formula  symmetry  case  method  remark  result
Y3Pt2Au3  P31m  lutetium substitutional on yttrium, 1 in 9  AM05+U  -  density of states within about 0.4 eV of the Fermi energy 0.553 states/eV per atom
Sc2GeTe  R3m  -  LDA  -  density of states within about 0.2 eV of the Fermi energy 0.302 states/eV per atom; ⟨vF⟩ 4.059 10⁵ m/s
Zr6AgIn  Pm-3  Ga substituting for In, 1 in 4  SevenNet-0 (machine-learned potential)  -  substitutional energy -0.4 eV
MgCdSSe  Cm  (010) surface, 10.4 Å film  r²SCAN  -  VBM depth below vacuum 6.3 eV
perovskite CaFeO3 (100) surface  Pnma  5.3 Å film  HSE06  -  CBM depth below vacuum 5.3 eV
PtPd3  P-6m2  -  r²SCAN  -  unit cell dimension a 2.753 Å; unit-cell parameter c 9.149 Å
SrPd6In6  C2/m  neutral vacant indium site (site 3 of 3), 26-atom cell, from the pure elements  PET-OMat-S (machine-learned potential)  -  formation energy 1.5 eV
BaMgZr2O6  I-42m  -  SevenNet-0+D3(BJ) (machine-learned potential)  -  ω_max(Γ) of the simulation cell 792.1 cm⁻¹
Hf4AuC2P  P-6m2  -  HSE06  -  theoretical band gap Eg 0.0 eV
Fe2Pt5Pd5  C2/m  gold substitutional on platinum (next to 2 Fe, 7 Pd and 3 Pt), 1 in 15  r²SCAN  -  unit cell dimension a 11.66 Å; b 3.876 Å; unit-cell parameter c 8.754 Å; mean dopant-site bond length (CN = 12) 2.787 Å; relative change in mean atomic volume 0.408 %
Sr2NH  Fd-3m  -  LDA  -  bulk modulus K 52 GPa
Pd4CuAl3 (110) surface  P4/mmm  8.6 Å film  PBEsol  -  work function 4.8 eV
ZrTi3Nb3  -  (001) film, about 15 Å thick (on the ordered crystal's own axes), with Sc for the outermost Zr  PBEsol  -  work function 3.2 eV
FrLiWO4  I-4  neutral vacant tungsten site, 28-atom cell  r²SCAN  doubtful: the cell's symmetry or starting geometry may have kept it from a lower structure  average outward displacement of the defect's nearest neighbors -0.523 Å; displacement d_max of the most displaced host atom 0.567 Å
At2BrCl5  Cm  -  PET-MAD-S 1.6+D3(BJ) (machine-learned potential)  -  volume per atom 32 Å³ per atom
NiZnAs  F-43m  In substituting for Zn, 1 in 8  HSE03  -  density of states within about 0.4 eV of the Fermi energy 0.334 states/eV per atom